Task: estimate the r2SCAN-L result for Mo_Cr in Cr2MnO8Sr (#147) (1 in 6) (remark: not the ground state).
Answer: total magnetic moment per cell 15 μB and largest single-site spin moment (m_max) 4.222 μB

Q: What does PBEsol give for N_O (site 3 of 3) in Cr3NaO8 (#12) (1 in 24)?
A: The total magnetic moment per cell is 8 μB and the largest single-site spin moment (m_max) is 2.094 μB.

Q: What does r2SCAN give for V_Ca⁰ in Ca2CoNi3P4 (#115) (40-atom cell) (remark: doubtful)?
A: The total magnetic moment per cell is 7.332 μB.

Task: estimate the LDA result for V_In⁰ (site 4 of 8) in In8SSe4Te3 (#156) (48-atom cell) (remark: doubtful).
Answer: total magnetic moment per cell 0.000 μB and largest single-site spin moment (m_max) 0.000 μB

Task: estimate the PBEsol result for P_S (6-fold site) in Mg6S8Zr (#139) (1 in 16) (remark: doubtful).
Answer: total magnetic moment per cell 0.330 μB and largest single-site spin moment (m_max) 0.091 μB

Q: What does r2SCAN give for Li_Mg in MgO8Si2Zn3 (#44) (1 in 4)?
A: The total magnetic moment per cell is 1 μB and the largest single-site spin moment (m_max) is 0.074 μB.

Q: What does LDA give for Hg substituting for In in Ba2RuInO6 (Fm-3m) (1 in 4) (remark: not the ground state; doubtful)?
A: The total magnetic moment per cell is 5 μB and the largest single-site spin moment (m_max) is 1.724 μB.

Q: What does rVV10 give for Br_Se (site 3 of 5) in Hf2S3Se5Sn2 (#156) (1 in 15) (remark: doubtful)?
A: The total magnetic moment per cell is 0.388 μB and the largest single-site spin moment (m_max) is 0.061 μB.

Task: estimate the r2SCAN result for V_In⁰ (site 5 of 7) in AsGaIn7Sb7 (#1) (48-atom cell) (remark: doubtful: the moment doesn't fit the electron count, so bands are partly filled on this k-mesh).
Answer: total magnetic moment per cell 0.624 μB and largest single-site spin moment (m_max) 0.060 μB

Task: estimate the r2SCAN+D4 result for Al_Si in Ba3O5Si (#215) (1 in 4).
Answer: total magnetic moment per cell 1 μB and largest single-site spin moment (m_max) 0.234 μB

Q: What does PBEsol give for V_In⁰ (next to 4 Se) in CuIn5S4Se4 (#111) (28-atom cell)?
A: The total magnetic moment per cell is 1.074 μB and the largest single-site spin moment (m_max) is 0.226 μB.

Q: What does AM05 give for Cd_Li in zincblende ClLi (1 in 27)?
A: The total magnetic moment per cell is 0.997 μB and the largest single-site spin moment (m_max) is 0.314 μB.

Q: What does vdW-DF2 give for Pt_Ir in IrO4Rb3 (#139) (1 in 4) (remark: doubtful: the cells may be in different spin or electronic states, so their differences needn't come from the stated change)?
A: The total magnetic moment per cell is 3 μB.

Task: estimate the PBEsol result for V_As⁰ (site 2 of 4) in As4B5Sb (#160) (30-atom cell) (remark: doubtful: the moment doesn't fit the electron count, so bands are partly filled on this k-mesh).
Answer: total magnetic moment per cell 0.625 μB and largest single-site spin moment (m_max) 0.083 μB

Task: estimate the r2SCAN result for Cs_i⁰ in Br6CsIn2La (#146) (30-atom cell).
Answer: total magnetic moment per cell 1 μB and largest single-site spin moment (m_max) 0.291 μB

Q: What does BEEF-vdW give for a neutral Mg-on-Ga antisite in MgGaAlO4 (Cm) (28-atom cell)?
A: The total magnetic moment per cell is 0.999 μB and the largest single-site spin moment (m_max) is 0.218 μB.